First-principles data

Compound; Method; Remark; Adsorption energy relative to the free atom (negative = bound) [eV]
one Cu atom adsorbed on two Pd monolayers grown pseudomorphically on Mo(110); r2SCAN+rVV10; "this method missed its lab check on metal adatoms; the adatom is partly embedded, or the surface buckles under it; probably depends on the cell's size; the added element's arrangement is assumed"; -3.579
a single Cu adatom on Rh(110); RPBE; the same calculation in r2SCAN+rVV10 missed its lab check on metal adatoms; -3.125
a single Mo adatom on Cu(111) with Ga in a quarter of its top layer; PBEsol; "the same calculation in r2SCAN+rVV10 missed its lab check on metal adatoms; the added element's arrangement is assumed"; -2.868
single Ru adatom on Ta(110) with 0.25 ML Ag substituted into the top layer; r2SCAN+rVV10; "this method missed its lab check on metal adatoms; the added element's arrangement is assumed"; -6.447
single Ru adatom atop a coherently strained Rh monolayer on Ru(0001); PBEsol; "the same calculation in r2SCAN+rVV10 missed its lab check on metal adatoms; the added element's arrangement is assumed"; -5.290
single Mo atom adsorbed on clean TiN(111) with Ti as the outermost layer; RPBE; "the same calculation in r2SCAN+rVV10 missed its lab check on metal adatoms; the program warned about an electronic state; the slab's magnetism may be an artefact"; -3.922
a single Ir adatom on bare AlN(10-10); PBEsol; the same calculation in r2SCAN+rVV10 missed its lab check on metal adatoms; -4.518
individual Al adatom on the (2×1) reconstruction of Si(100) with all dimer atoms singly Cl-terminated; HSE06+D3(BJ)//r2SCAN+rVV10; "the same calculation in r2SCAN+rVV10 missed its lab check on metal adatoms; a lower site between the capping atoms may have been missed; D3's coefficients switch near this geometry; may depend on the cell and k-mesh"; -1.888
a single Ru adatom on Co(0001) with Ta in a quarter of its top layer; r2SCAN+rVV10; "this method missed its lab check on metal adatoms; the added element's arrangement is assumed"; -5.584
single rhodium adatom on a bare InP(110) surface; PBEsol; "the same calculation in r2SCAN+rVV10 missed its lab check on metal adatoms; it lies within the top layers, so is no ordinary adatom"; -5.333
a single Ru adatom on W(110) with Co in a quarter of its top layer; PBEsol; "the same calculation in r2SCAN+rVV10 missed its lab check on metal adatoms; the added element's arrangement is assumed"; -7.559
a single Ir adatom on Ir(111) with Mg in a quarter of its top layer; RPBE; "the same calculation in r2SCAN+rVV10 missed its lab check on metal adatoms; the added element's arrangement is assumed"; -5.465